According to LDA, Pt2Se3S (P2/m) (remark: doubtful: it includes the strain energy of another functional's geometry) has a formation energy referenced to the R3̄m phases of PtS₂ and PtSe₂ of 2.860 meV/atom.

According to PET-OMAD-S (machine-learned potential), monoclinic PtSeS (P2/m) (remark: doubtful: it includes the strain energy of another functional's geometry) has a formation energy referenced to the R3̄m phases of PtS₂ and PtSe₂ of 4.506 meV/atom.